| crystal | symmetry | case | method | remark | result |
|---|---|---|---|---|---|
| H⁻ formation from gaseous WH2Cl3 by electron-induced ion-pair dissociation, leaving WHCl3⁺ | - | - | ωB97M-V//ωB97X-D3(BJ) | not checked against measurements; a structure keeps a stray imaginary mode | thermochemical threshold at 0 K 9.68 eV |
| hydroxylated cubic bixbyite In2O3(111) (3.4 bridging OH/nm²) | - | surface In atom (bonded to 5 O, and to N of the adsorbate; 1.0 Å below the adsorbate-free surface's top heavy atom) beside the adsorbed product of the step O-H* + Hf(NEtMe)4 → O-Hf(NEtMe)3* + HNEtMe, 0.56 nm⁻² coverage | HSE06 ΔSCF on r2SCAN+rVV10 geometries | its lab check passed, but had no case like this; its calibration, in a metal, may not carry over; the product may have lower forms | In 3d5/2 BE (vs. E_vac of the adsorbate-free surface, one-point calibration to experiment) 448.26 eV |
| a-SiO2 with a surface OH coverage of 4.1 per nm² | - | reaction [C2H5O]* + MoO2Cl2 → Cl* + [C2H5O]MoO2Cl at a full inhibitor layer of ethanol (bound by EtOH + OH* → C2H5O* + H2O; 3.4 per nm²), less one molecule per cell,, 1.45 nm² slab cell, gas phase at 10 Pa | transition-state theory on rev-vdW-DF2//r2SCAN+rVV10 | not checked against measurements; one patch of a glass that a learned potential made; the slab has a lower form; with estimated vibrations | log10 of the net turnover frequency in s⁻¹ at 250 °C, neglecting competing reactions -6.9; log10 of the net turnover frequency in s⁻¹ at 400 °C, neglecting competing reactions -5.5; log10 of the net turnover frequency in s⁻¹ at 550 °C, neglecting competing reactions -4.5 |
| monoclinic hafnium oxide | P21/c | hafnium-site iridium (Ir_{Hf}), overall spin moment 1 μB when the defect charge is 0, 0 μB when it is -1 | HISS | such values missed their lab check | lattice relaxation energy in charge state 0, starting from the relaxed structure of charge state -1 0.91 eV; HR factor, q = 0, starting at the q = -1 geometry 17; ħΩ (charge 0, 0/-1 configuration coordinate) 45 meV; lattice relaxation energy in charge state -1, starting from the relaxed structure of charge state 0 0.93 eV; HR factor, q = -1, starting at the q = 0 geometry 18; ħΩ (charge -1, 0/-1 configuration coordinate) 44 meV |
| Al2O3(0001) (α phase, clean surface) | - | F atom (bonded to Al of the surface; 2.2 Å above the adsorbate-free surface's top heavy atom) of reacted WF6 (split into F4W (on Al and O) and 2 × F (on Al)), 0.73 nm⁻² coverage | r2SCAN+rVV10 | other products may be lower | fluorine–aluminum bond distance to the surface 1.65 angstrom |
| C in an interstitial site of the Σ3 (112)[1-10] symmetric tilt boundary of CsCl-type NiAl | - | areal solute density 2.49 atoms/nm² | DFT-r2SCAN | - | minimum C-Ni internuclear distance 1.85 angstrom; minimum C-Al internuclear distance 1.95 angstrom; QTAIM (Bader) atomic charge of the C solute -1.91 e; expansion normal to the boundary relative to the clean boundary 0.14 angstrom |
| surface reaction CHCO_ads → CH_ads + CO_ads over Rh(111) | - | - | harmonic transition-state theory on r2SCAN+rVV10//rev-vdW-DF2 | the same calculation in rev-vdW-DF2 missed its lab check on barriers; the slab's lower magnetic state isn't used | log10(kf/s⁻¹) at 200 °C 11.4; log10(kf/s⁻¹) at 300 °C 11.8; log10(kf/s⁻¹) at 400 °C 12.0; log10 of the backward rate constant in site⁻¹ s⁻¹ at 300 °C and unit coverages -0.2 |
| an isolated pair of neutral Ni and Ru atoms | - | lowest electronic state found, the interaction energy over the bare nuclei's repulsion | scalar-relativistic r2SCAN | not checked against measurements | ratio of the interatomic potential to the unscreened nuclear Coulomb repulsion at 1.3 Å 0.00167; ratio of the interatomic potential to the unscreened nuclear Coulomb repulsion at 1.4 Å 0.00101; ratio of the interatomic potential to the unscreened nuclear Coulomb repulsion at 1.5 Å 0.000572; ratio of the interatomic potential to the unscreened nuclear Coulomb repulsion at 1.6 Å 0.000253; ratio of the interatomic potential to the unscreened nuclear Coulomb repulsion at 1.8 Å -0.000124; ratio of the interatomic potential to the unscreened nuclear Coulomb repulsion at 2 Å -0.000274 |
| wurtzite GaN with Sc on 8.33% of the cation sites | - | stress-free, one quasi-random Ga44Sc4N48 cell, lowest unconstrained path found for polarization reversal in 48 formula units | DFT (LDA) | not checked against measurements | switching barrier Eb 108.9 meV per formula unit |
| low-density amorphous InGaZnO4 (5.53 g/cm³) | - | Ga atom (bonded to 4 O; 3.52 Å from the defect) at an O vacancy (charge 0; the missing O was bonded to 1 In and 2 Ga; nearest metals Ga at 1.6 Å, In at 1.7 Å, Ga at 2.5 Å, Zn at 3.0 Å and Ga at 3.5 Å) | DFT-r2SCAN | such values missed their lab check; a learned potential made the glass | ⁷¹Ga quadrupole coupling constant (C_Q) 11.8 MHz; EFG asymmetry parameter η 0.83 |
| hydrogenated amorphous silicon carbonitride (SiCN:H) with 39% H (modelled as Si36N22C28H54) | - | reaction Si-CH3 + H2S → Si-SH + CH4 of one molecule with one Si-CH3 bond, at one 1.88 Å bond picked for a low transition state, with the attacked Si bonded to 1 N and 3 C, and the leaving C to 3 H and 1 Si at angles of 106°, 112° and 116° to the bond | PBE0-D3(BJ) on r2SCAN+rVV10 geometries | barely checked against measurements; the glass is a bond-switching model; probably about 0.2 eV too low, to judge by coupled cluster on molecules | TS energy (relative to the isolated molecule and bare glass) 1.54 eV; activation energy Ea from the lowest-energy pre-reaction state at the bond 1.97 eV |
| pre-abstraction complex for RhCl(PF3)2 + SiH3 → Rh(PF3)2 + SiH3Cl (gas phase) | - | spin multiplicity 2 | r2SCAN-D4//ωB97X-D3(BJ) | not checked against measurements | relative enthalpy ΔH at 298 K (isolated reactants taken as zero) -178.8 kJ mol⁻¹ |